Computed values

Compound & Space group & Method & Result \\
\hline
Li$_2$ScTiS$_4$ & P2/m & r2SCAN meta-GGA & mean Bader charge on lithium atoms 0.91 e; mean Bader charge on scandium atoms 1.85 e; mean Bader charge on titanium atoms 1.74 e; mean Bader charge on sulfur atoms -1.35 e \\
C$_{22}$H$_{30}$O$_4$S$_2$Si$_2$ & P-1 & r2SCAN+rVV10 & mean Bader charge on hydrogen atoms 0.04 e \\
Ba8Rh2N & C2/m & r2SCAN+rVV10 & mean Bader charge on barium atoms 0.72 e; mean Bader charge on rhodium atoms -1.98 e; mean Bader charge on nitrogen atoms -1.82 e \\
Na2CePuSe4 & P2/m & r2SCAN+rVV10 & mean Bader charge on sodium atoms 0.86 e; mean Bader charge on cerium atoms 1.80 e; mean Bader charge on plutonium atoms 1.74 e; mean Bader charge on selenium atoms -1.31 e \\